First-principles data

Pd7Ge (Fm-3m) | r²SCAN | ΔH_f: -0.18 eV/atom
Pt3TiO8 (R-3m) | optB86b-vdW | density: 8.74 g/cc | ΔE vs. competing phases: 139 meV atom⁻¹
chalcopyrite BeGeN2 | TASK | computed direct–fundamental bandgap difference (TASK): 0.07 eV
Cr2N (P21/c), (110) surface | r²SCAN | surface energy per unit area: 1.86 J/m^2
LuMgCrO4 (Imma) | r²SCAN | rigidity modulus: 73 GPa | tensile modulus: 189 GPa
zinc-blende BePo | HSE | computed direct gap E_g^dir: 2.52 eV
Na2Si2O5 (P2_1/c) | r²SCAN | density: 2.49 g/cc | ΔE vs. competing phases: 6 meV atom⁻¹ | cohesive energy per atom: 5.58 eV/atom [measured: density = 2.567 g/cm³ (β, X-ray density, X-ray diffraction)]
Li5Sc4TiIr4InSn5 (I-4) | r²SCAN | K_0: 111 GPa